{"compound": "InGaO₃", "space_group": "#169", "system": "-1% strain applied along the [0001] axis", "method": "PBEsol", "strain energy per atom [meV per atom]": 0.415, "stress along the uniaxial loading direction (positive for tension) [GPa]": -0.737}
{"compound": "calcium fluorotitanate (CaTiF₆)", "space_group": "#225", "system": "under biaxial strain of +2% in the (001) plane, other dimensions fixed", "method": "PET-MAD-S 1.6 (machine-learned potential)", "strain energy per atom [meV per atom]": 7.459, "avg. in-plane stress (+ = tension) [GPa]": 3.182}
{"compound": "Ti₂Pt₃", "space_group": "#63", "system": "+2.4% uniaxial deformation along [001], cell otherwise fixed", "method": "PET-MAD-S 1.6 (machine-learned potential)", "strain energy per atom [meV per atom]": 7.633, "stress along the uniaxial loading direction (positive for tension) [GPa]": 6.379}
{"compound": "Hf₅Zn₃", "space_group": "#123", "system": "under biaxial strain of -3% in the (001) plane, other dimensions fixed", "method": "MACE-MPA-0 (machine-learned potential)", "strain energy per atom [meV per atom]": 26.77, "avg. in-plane stress (+ = tension) [GPa]": -7.824}
{"compound": "barium yttrium niobate (Ba₂YNbO₆)", "space_group": "#225", "system": "under biaxial strain of +1.6% in the (001) plane", "method": "PET-OMAD-S (machine-learned potential)", "strain energy per atom [meV per atom]": 7.140, "avg. in-plane stress (+ = tension) [GPa]": 4.639}
{"compound": "CoNiP", "space_group": "#129", "system": "under biaxial strain of +3% in the (100) plane", "method": "PBEsol", "strain energy per atom [meV per atom]": 18.54, "avg. in-plane stress (+ = tension) [GPa]": 8.943}
{"compound": "YMn2Co2", "space_group": "I4/mmm", "system": "+1% biaxial strain in the (110) plane", "method": "MACE-MPA-0 (machine-learned potential)", "strain energy per atom [meV per atom]": 1.664, "avg. in-plane stress (+ = tension) [GPa]": 1.722}
{"compound": "pyrite-type GeN2", "space_group": "Pa-3", "system": "-1% uniaxial strain along [111]", "method": "PET-MAD-S 1.6 (machine-learned potential)", "strain energy per atom [meV per atom]": 1.434, "stress along the uniaxial loading direction (positive for tension) [GPa]": -5.312}
{"compound": "niobium tetratelluride (NbTe₄)", "space_group": "#124", "system": "under biaxial strain of -0.75% in the (100) plane", "method": "PBEsol", "strain energy per atom [meV per atom]": 0.573, "avg. in-plane stress (+ = tension) [GPa]": -0.604}
{"compound": "strontium nickelate (SrNiO₃)", "space_group": "#186", "system": "under biaxial strain of -0.75% in the (112̄0) plane", "method": "r2SCAN", "strain energy per atom [meV per atom]": 1.046, "avg. in-plane stress (+ = tension) [GPa]": -1.553}
{"compound": "SrRu₂O₆", "space_group": "#162", "system": "under biaxial strain of -0.75% in the (112̄0) plane", "method": "r2SCAN", "strain energy per atom [meV per atom]": 0.681, "avg. in-plane stress (+ = tension) [GPa]": -0.960}
{"compound": "Cd₄SnSe₅", "space_group": "#139", "system": "+1.5% strain applied along the [110] axis", "method": "PET-OMat-S (machine-learned potential)", "strain energy per atom [meV per atom]": 1.417, "stress along the uniaxial loading direction (positive for tension) [GPa]": 1.191}
{"compound": "TiNbN₂", "space_group": "#123", "system": "under biaxial strain of -0.8% in the (001) plane", "method": "PBEsol", "remark": "doubtful", "strain energy per atom [meV per atom]": 3.077}
{"compound": "Nb₈Co₄SnSb₃", "space_group": "#8", "system": "under biaxial strain of -2.4% in the (100) plane", "method": "MACE-MPA-0 (machine-learned potential)", "strain energy per atom [meV per atom]": 13.75, "avg. in-plane stress (+ = tension) [GPa]": -5.470}
{"compound": "Mg₂AuInS₄", "space_group": "#121", "system": "under biaxial strain of +1% in the (001) plane", "method": "PET-MAD-S 1.6 (machine-learned potential)", "strain energy per atom [meV per atom]": 0.676, "avg. in-plane stress (+ = tension) [GPa]": 0.462}
{"compound": "Fe₄NiGa₂", "space_group": "#166", "system": "under biaxial strain of -0.75% in the (0001) plane", "method": "PET-OMat-S (machine-learned potential)", "strain energy per atom [meV per atom]": 1.450, "avg. in-plane stress (+ = tension) [GPa]": -2.619}
{"compound": "BaSrAgBi", "space_group": "#216", "system": "under biaxial strain of +1% in the (111) plane", "method": "AM05", "strain energy per atom [meV per atom]": 1.365, "avg. in-plane stress (+ = tension) [GPa]": 0.591}
{"compound": "oP10-iron tetraboride", "system": "+3% strain applied along the [010] axis", "method": "MACE-MPA-0 (machine-learned potential)", "strain energy per atom [meV per atom]": 11.34, "stress along the uniaxial loading direction (positive for tension) [GPa]": 16.71}
{"compound": "TiS3", "space_group": "P21/m", "system": "+3% shear strain between [010] and [001]", "method": "LDA", "strain energy per atom [meV per atom]": 1.356, "σ_shear [GPa]": 0.836}
{"compound": "MnNi6Ga", "space_group": "P4/mmm", "system": "-2.4% uniaxial strain along [001], other dimensions held", "method": "PBEsol", "strain energy per atom [meV per atom]": 5.849, "stress along the uniaxial loading direction (positive for tension) [GPa]": -7.069}
{"compound": "PdAu₂", "space_group": "#12", "system": "-1.2% strain applied along the [010] axis", "method": "MACE-MPA-0 (machine-learned potential)", "strain energy per atom [meV per atom]": 0.492, "stress along the uniaxial loading direction (positive for tension) [GPa]": -0.751}
{"compound": "HgZn4S3Se2", "space_group": "Imm2", "system": "+2.4% biaxial strain in the (100) plane, other dimensions held", "method": "Stillinger-Weber (force field)", "strain energy per atom [meV per atom]": 13.02, "avg. in-plane stress (+ = tension) [GPa]": 3.799}
{"compound": "NiAs-type baria", "space_group": "#194", "system": "under biaxial strain of -2.4% in the (112̄0) plane, other dimensions fixed", "method": "CHGNet 0.3.0+D3(BJ) (machine-learned potential)", "strain energy per atom [meV per atom]": 12.79, "avg. in-plane stress (+ = tension) [GPa]": -4.229}
{"compound": "Mg₆TiO₈", "space_group": "#225", "system": "+2% uniaxial deformation along [001], cell otherwise fixed", "method": "PET-OMAD-S (machine-learned potential)", "strain energy per atom [meV per atom]": 2.867, "stress along the uniaxial loading direction (positive for tension) [GPa]": 4.432}